Within HSE06 hybrid DFT, the point defect As_O in ZrO2 in P4_2/nmc, no. 137 (remark: the host's gap may be too narrow; not checked against measurements) is found to have a trap level E_t − E_v (+5/+1) of 3.34 eV, a trap depth E_c − E_t (+5/+1) of 2.40 eV, a trap level E_t − E_v (+1/−1) of 3.72 eV and a trap depth E_c − E_t (+1/−1) of 2.02 eV.
Within r2SCAN meta-GGA, substitutional vanadium in diamond cubic Si in Fd-3m, no. 227 (in its lowest form at each charge) (remark: the spin is unsure) is found to have an acceptor ionization energy (0/−1) of 0.09 eV, a pressure derivative of the (0/-1) level position above the valence-band maximum of 2 meV/GPa and a pressure coefficient of E_C − ε(0/-1) of -20 meV/GPa.
the Ta_Mo defect in freestanding single-layer 2H-MoS2 at +4% biaxial strain was studied in HSE06 hybrid DFT (remark: depends on the cell's size; such values missed their lab check), where its trap level E_t − E_v (+1/0) equals -0.23 eV, its donor ionization energy (+1/0) equals 1.52 eV and its defect level ε(+1/0) with respect to the vacuum level equals -6.38 eV.
Au adatom on freestanding monolayer 1T-SnS2 was studied in r2SCAN+rVV10 (remark: depends on the cell's size; such values missed their lab check), where its acceptor ionization energy (0/−1) equals 2.05 eV, its trap depth E_c − E_t (0/−1) equals -0.10 eV and its defect level ε(0/-1) with respect to the vacuum level equals -5.06 eV.